DFT results

| Formula | Space group | System | Functional | Mean distance to the nearest neighbour [Å] | Distance between the film's outermost nuclei [Å] | Shortest distance between two atoms [Å] |
|---|---|---|---|---|---|---|
| (112̄0)-oriented CoTe₂Zn surface | R3m | 6.2 Å slab | PBEsol | 2.473 | 4.698 | 2.177 |
| (112̄0)-oriented 15R-SZn surface | - | 3.8 Å slab | PBE | 2.263 | 2.235 | 2.263 |